Computed values

- U2ScNa3Te6 in C2/m: r2SCAN+rVV10 shifted to the HSE06 gap computed onset–gap separation (E_onset − E_gap) 0.04 eV, direct optical absorption onset E_onset at 10 μm⁻¹ 1.34 eV, linear absorption coefficient (direct transitions, 589 nm) 5.8 per μm, η_max of an ideal 0.5 μm thick solar cell (direct transitions only) 32.0 %
- Cu3Al in P63/mmc: r2SCAN Re εr at 633 nm wavelength -13, imaginary dielectric function ε2(633 nm) 4.5
- K2PdC2 in P-3m1: r2SCAN shifted to the HSE06 gap computed onset–gap separation (E_onset − E_gap) 0.03 eV, direct optical absorption onset E_onset at 10 μm⁻¹ 2.41 eV, linear absorption coefficient (direct transitions, 589 nm) 0.00 per μm, η_max of an ideal 0.5 μm thick solar cell (direct transitions only) 16.2 %
- Ag2ZnGeTe4 in I-4: r2SCAN+rVV10 average electron effective mass 0.16 m_e
- PdNi14Co in Amm2: r2SCAN number of 3d electrons per cobalt atom in filled states 7.7, Co 3d-band center vs. EF (occupied states) -2.92 eV, number of 3d electrons per nickel atom in filled states 8.8, Ni 3d-band center vs. EF (occupied states) -2.34 eV, number of 4d electrons per palladium atom in filled states 9.3, Pd 4d-band center vs. EF (occupied states) -4.10 eV
- InPd5Ca2Ge2 in P4/mbm: r2SCAN DOS at the Fermi level 0.38 per eV per atom
- NbRb2Br6 in I4/mmm: r2SCAN+rVV10 shifted to the HSE06 gap long-wavelength refractive index 1.97, electronic contribution to the dielectric constant 3.90, refractive index at 589 nm 2.07, static electronic birefringence 0.093, birefringence Δn at 589 nm 0.126, direct optical absorption onset E_onset at 1 μm⁻¹ 1.71 eV
- HgCs2SiTe4 in I-42m: r2SCAN+rVV10 Te-site Vzz 46.4 ×10²¹ V/m², asymmetry parameter η of the Te EFG tensor 0.89